Compound; Symmetry; Functional; Elastic Debye temperature [K]
Pb3 Sn1 Te4; C2/m, monoclinic; DFT-PBEsol; 194.8